First-principles data

The (11-20) facet of KLaSSe [R3m] (6.5 Å thick film) was studied in GAM, where its ionisation energy equals 4.12 eV.
Within PBEsol+D3, the (10-10) surface of BaTlSb [P63mc] (12.6 Å film) is found to have an ionisation energy of 3.24 eV.
The (010) facet of Ba2N2At [C2/c] (8.8 Å thick film) was studied in GGA-PBEsol, where its ionisation energy equals 2.32 eV.
Within HSE, the (10-11) facet of SrAs2O6 [P63/mcm] (7.9 Å thick film) is found to have an ionisation energy of 8.19 eV.
The (110) surface of Li2UBr6 [C2/m] (11.4 Å film) was studied in r2SCAN+SOC, where its ionisation energy equals 5.91 eV.
The (100) facet of uranous-uranic oxide [Cmmm] (3.5 Å thick film) was studied in r²SCAN (remark: doubtful: the cell isn't fully relaxed), where its ionisation energy equals 5.09 eV.
A sheet of Pt2STe3 [C2/m] (1 layer) was studied in LDA, where its ionisation energy equals 4.81 eV.
The (11-20) facet of Mg2Cd3S4Se [R3m] (4.1 Å thick film) was studied in HSE, where its ionisation energy equals 6.61 eV.
Within mBEEF, the (10-10) surface of Sr3P2 [P-3m1] (8.8 Å film) is found to have an ionisation energy of 3.65 eV.
Within HSE, the (0001) facet of bismuth(III) fluoride [P-3c1] (7.2 Å thick film) is found to have an ionisation energy of 9.32 eV.
The (010) facet of Ca5ZnO6 [C2/m] (10.0 Å thick film) was studied in LDA, where its ionisation energy equals 3.83 eV.
The (111) facet of antifluorite dipotassium polonide (19.1 Å thick film) was studied in TASK, where its ionisation energy equals 3.42 eV.
A 2D sheet of AlB2N3 [P63/mcm] (number of layers: 3) was studied in r2SCAN+rVV10, where its ionisation energy equals 5.55 eV.
Within HISS, the (100) facet of ZnInNO [Pca21] (14.7 Å thick film) is found to have an ionisation energy of 6.33 eV.
Within HSE, the (100) facet of BiSO [I4/mmm] (7.8 Å thick film) is found to have an ionisation energy of 5.01 eV.
Measurements on CdTe (F-43m) find an ionisation energy of 5.9 eV (photoemission threshold). Within WC, the (010) facet of cadmium(II) telluride [Pbca] (13.8 Å thick film) is found to have an ionisation energy of 5.32 eV.